[CH3][N]1[Si]2[N]([CH3])[C]12[CH3](ads) → cyclo[C(CH3)(NCH3)N(CH3)Si](ads) on Ni(111) / rev-vdW-DF2 (remark: not checked against measurements; a bond is so stretched that an adsorbate may be little more than its pieces) / energy change of the surface reaction, each species adsorbed on its own: 0.74 eV
amorphous-phase AlN, reaction Al-N + CH3OH → Al-OCH3 + H-N of one molecule with one Al-N bond, lowest found in a search over such bonds / PBE0-D3(BJ) on r²SCAN+rVV10 geometries (remark: the same calculation in r2SCAN+rVV10 missed its lab check on reaction energies; a learned potential made the glass; the search is unsure in glasses with a metal) / product-state energy with the free molecule plus empty glass as the zero of energy (negative = more stable): 0.68 eV
adsorbed SiFN(CH3)2 splitting into adsorbed N(CH3)2 and SiF on tetragonal MoSi2(110) with Mo/Si termination / RPBE//rev-vdW-DF2 (remark: not checked against measurements) / energy change of the surface reaction, each species adsorbed on its own: 0.33 eV
reaction Ta(HN(CH3)2)(N(CH3)2)2(NH)* → Ta(N(CH3)2)2(NH)* + HN(CH3)2* on N-terminated ε-TaN(10-11) / rev-vdW-DF2 (remark: this method puts whole depositions too far uphill) / energy change of the surface reaction, each species adsorbed on its own: -1.08 eV
a-Si2N2O with coverages of 1.7 nm⁻² for NH2, 3.4 nm⁻² for OH and 3.4 nm⁻² for NH, etch step (*N)(*O)2Si(NH2) + HF(g) → (*O)2SiF(NH2) + *NH (HF breaking the Si-N back bond, with a neighbouring group of the surface as the proton's relay), at the Si that starts bonded to O at 1.63, O at 1.64, N at 1.71 and N at 1.72 Å, whose 1.72 Å bond breaks, 1.18 nm² cell / RPBE//r²SCAN+rVV10 (remark: not checked against measurements; its edge-sharing tetrahedra may be unusually reactive; one patch of a glass that a learned potential made; one site of one small amorphous model; the surface is metastable, as it has a lower form) / energy change on forming the product from the separated reactants: -0.08 eV
the reaction CH2* → CH* + H* on Ir(100) / rev-vdW-DF2 (remark: not checked against measurements) / energy change of the surface reaction, each species adsorbed on its own: -0.81 eV
AlH–N(CH3)3 bond cleavage in adsorbed AlH(N(CH3)3), leaving AlH* and N(CH3)3*, on the Al/Ru-terminated (110) surface of RuAl / optB88-vdW//rev-vdW-DF2 (remark: this method puts whole depositions too far uphill) / energy change of the surface reaction, each species adsorbed on its own: 0.40 eV
surface reaction CH3C(O)CHC(CH2)O_ads → CH2C(O)CHC(CH2)O_ads + H_ads on single-crystal Rh(100) / RPBE//rev-vdW-DF2 (remark: not checked against measurements) / energy change of the surface reaction, each species adsorbed on its own: -0.29 eV
bond-breaking step CH3C(CH3)NCCH2* → CH3CCH3* + CH2CN* on η2-CuAl(001) (b < c < a) terminated in Al/Cu / RPBE//rev-vdW-DF2 (remark: not checked against measurements) / energy change of the surface reaction, each species adsorbed on its own: -0.30 eV
N2H4* → 2 NH2* at an Mo(110) surface covered beforehand by 2.3 (EtCp) per square nanometre, 1.75 nm² cell / optB88-vdW//rev-vdW-DF2 (remark: not checked against measurements) / energy change of the surface reaction, each species adsorbed on its own: -2.90 eV
transfer of one hydrogen atom from adsorbed Mo(NH3)I2 to the Mo/N-terminated β-Mo2N(001) surface to leave adsorbed Mo(NH2)I2 / RPBE//rev-vdW-DF2 (remark: this method puts whole depositions too far uphill; the program warned about an electronic state) / energy change of the surface reaction, each species adsorbed on its own: -0.38 eV
amorphous SiOCN with 11 at.% H (Si40O40N18C10H14 model), reaction Si-C + HCl → Si-Cl + H-C of one molecule with one Si-C bond, mean over 3 typical bonds / r²SCAN on r²SCAN+rVV10 geometries (remark: the same calculation in r2SCAN+rVV10 missed its lab check on reaction energies; the glass is a bond-switching model; many such bonds gave no path) / product-state energy with the free molecule plus empty glass as the zero of energy (negative = more stable): 0.08 eV
splitting of chemisorbed HCHO into adsorbed HCO and a hydrogen adatom on Al-terminated Ni2Al3(10-11) / r²SCAN+rVV10//rev-vdW-DF2 (remark: not checked against measurements) / energy change of the surface reaction, each species adsorbed on its own: -0.37 eV
CH3CHNCH3* dissociating to CH3CNCH3* + H* on Al/Cu-terminated θ-CuAl2(101) / r²SCAN+rVV10//rev-vdW-DF2 (remark: not checked against measurements) / energy change of the surface reaction, each species adsorbed on its own: -0.03 eV
surface reaction SiHCl3* → SiHCl2* + Cl* on NiSi (111), Ni/Si-terminated, carrying 1.9 EtCp per nm² beforehand, 1.54 nm² cell / rev-vdW-DF2 (remark: not checked against measurements) / energy change of the surface reaction, each species adsorbed on its own: -1.49 eV
I-covered Ti(0001) (3.4 I atoms per nm² on the terrace), etch step *TiI2 + *I → TiI3(g) (the Ti is an adatom, and takes I from the terrace), 1.19 nm² cell / rev-vdW-DF2//r²SCAN+rVV10 (remark: not checked against measurements; its electronic state is in doubt; r2SCAN+rVV10's magnetism here may be an artefact; the product is barely a minimum) / energy change of the surface reaction up to the adsorbed products, without desorption: 0.42 eV
reaction EtCpH* → (EtCp)* + H* on Si-terminated NiSi2(111) precovered with 13.0 Si per nm², 1.15 nm² cell, EtCpH: 1-ethylcyclopentadiene / RPBE//rev-vdW-DF2 (remark: not checked against measurements; the surface itself rearranges; the layer rearranges into a higher form than its reference, and a lower one may exist) / energy change of the surface reaction, each species adsorbed on its own: 0.34 eV
amorphous-phase Ga2O3, reaction Ga-O + H2 → Ga-H + H-O of one molecule with one Ga-O bond, at one 1.78 Å bond picked for a low transition state and for a low product, with the attacked Ga bonded to 4 O, and the leaving O to 2 Ga at an angle of 140° to the bond / PBE0-D3(BJ) on r²SCAN+rVV10 geometries (remark: the same calculation in r2SCAN+rVV10 missed its lab check on reaction energies; a learned potential made the glass; other bonds change too; the search is unsure in glasses with a metal; reducing the cations instead may be far more favourable; the attacked bond doesn't fully break) / product-state energy with the free molecule plus empty glass as the zero of energy (negative = more stable): -0.69 eV
the reaction HfH(cyclo[CCHCHCHCH])Cp(NH)Cl* → HfH(cyclo[CCHCHCHCH])CpCl* + NH* on Hf/N-terminated HfN(100) / RPBE//rev-vdW-DF2 (remark: this method puts whole depositions too far uphill) / energy change of the surface reaction, each species adsorbed on its own: 1.34 eV
the reaction SiCl2SiCl3* → SiCl3* + SiCl2* on Si/Ti-terminated C54-TiSi2(131) (axes a < b < c) / optB88-vdW//rev-vdW-DF2 (remark: not checked against measurements) / energy change of the surface reaction, each species adsorbed on its own: -1.43 eV
amorphous SiO2 surface bearing 4.1 OH groups per nm², reaction O-H* + O-AlBr2* → (O)2AlBr* + HBr (later ligand exchange; following O-H* + AlBr3 → O-AlBr2* + HBr; the grafted Al is bonded to one O and one OH of the surface), 1.45 nm² cell / rev-vdW-DF2//r²SCAN+rVV10 (remark: not checked against measurements; one patch of a glass that a learned potential made) / reaction energy to separated products at the most favorable site found: 1.32 eV
amorphous Si3N4 with F and NH surface densities of 4.3 and 4.3 nm⁻², respectively, etch step (*N)SiF3 + HF(g) + H2O(g) → *NH + H2O(g) + SiF4(g) (HF breaking the last Si-N back bond, with H2O as the proton's relay; once the site has reacted with 2 HF), at the Si that starts bonded to F at 1.57, F at 1.57, F at 1.58 and N at 1.68 Å, whose 1.68 Å bond breaks, 1.16 nm² cell / rev-vdW-DF2//r²SCAN+rVV10 (remark: not checked against measurements; its edge-sharing tetrahedra may be unusually reactive; one patch of a glass that a learned potential made; one site of one small amorphous model; the reference surface relaxed to a lower form; the surface is metastable, as it has a lower form) / net energy change from isolated reactants to isolated products: -0.39 eV / ΔE_rxn from isolated reactants to adsorbed products (before desorption): -1.53 eV / ΔE for desorbing both volatile reaction products: 1.14 eV
the reaction cyclo[CCCCHCH]* → CCHCHCC* on Si/Ti-terminated Ti5Si3(0001) / rev-vdW-DF2 (remark: not checked against measurements; the program warned about an electronic state) / energy change of the surface reaction, each species adsorbed on its own: 0.89 eV
the reaction Co(iPr-amd)* + O* → Co* + CH3CH(CH3)NC(CH3)(O)NCH(CH3)CH3* on Co(0001), iPr-amd: N,N'-diisopropylacetamidinate / RPBE//rev-vdW-DF2 (remark: this method puts whole depositions too far uphill) / energy change of the surface reaction, each species adsorbed on its own: 1.86 eV